Simulation summary

WSi2 (I4/mmm), cleavage on the (111) plane, C11b structure by r2SCAN (remark: this method missed its lab check; leaves out plastic flow and lattice trapping) → Griffith K_Ic for the least tough crack-front direction 1.54 MPa m^0.5, maximum Griffith mode-I fracture toughness over crack-front directions 1.61 MPa m^0.5
titanium diboride (TiB2) (P6/mmm), mode I cleavage on (10-11), AlB2-type by r2SCAN (remark: this method missed its lab check; leaves out plastic flow and lattice trapping) → Griffith K_Ic for the least tough crack-front direction 1.93 MPa m^0.5, maximum Griffith mode-I fracture toughness over crack-front directions 2.02 MPa m^0.5